Calculated properties

Within r²SCAN, Nb4Na2O11 [R-3c] is found to have a ΔHf of -2.81 eV/atom.

Within r2SCAN+U, W4RuMg3O16 [P-1] is found to have a highest magnetic moment on any atom of 0.98 Bohr magnetons, a saturation magnetic polarisation Js of 0.00 T and an energy gain of the FM state over the most stable alternative spin configuration of -80 meV per magnetic atom.

VSc2N3 [I4/mmm] was studied in r²SCAN, where its mean atomic volume equals 10.6 Å3/atom.

In4Pt2Hf5 (100) [Pnma] was studied in r²SCAN, where its surface formation energy equals 1.67 J/m^2.

Al2SmNdO6 (02-21) [R32] was studied in r²SCAN, where its surface formation energy equals 1.70 J/m^2.

Mg3Si4H4Br6 [P-3m1] was studied in r²SCAN, where its mean atomic volume equals 23.2 Å3/atom.

Within r²SCAN, CuTb8Ag8Rb15Cl48 [R3m] (remark: 4f moments left out) is found to have a net magnetization of 0.00 μ_B/atom.

Th5N4H8 [P-1] was studied in r²SCAN, where its mean atomic volume equals 13.4 Å3/atom.

In4MgON4 [Pmn2_1] was studied in HSE06, where its calculated band gap equals 0.79 eV.

BeHf8Te4 [I-42m] was studied in r2SCAN+rVV10, where its net magnetization equals 0.00 μ_B/atom.

V4Sc2AgKO14 [Pc] was studied in HSE06, where its mean atomic volume equals 16.5 Å3/atom.

Within r2SCAN+U+rVV10, ordered K2W1.5Mo1.5O10 [P2_1] is found to have a net magnetization of 0.00 μ_B/atom.